First-principles data

Within r2SCAN+rVV10, HgZnIn2Ga2Sn2As2P6 (P1, triclinic) is found to have a density of 5.26 g/cm³, an energy above competing phases of 27 meV/atom and a cohesive energy of 3.27 eV/atom.